Simulation summary

C16H18Cl2O2Sn (P-1, triclinic)
functional: r²SCAN+rVV10
hull distance: 177 meV per atom
cohesive energy: 4.74 eV atom⁻¹
density: 1.73 g/cm^3
heat of formation with spin-orbit effects included: -0.201 eV atom⁻¹

DyNiAl4 (Cmcm)
functional: DFT-r2SCAN
shear modulus μ: 66.6 GPa
Young modulus: 164 GPa
lateral contraction ratio ν: 0.23
density: 5.37 g/cm^3
hydrostatic bulk modulus: 101 GPa
universal anisotropic index: 0.34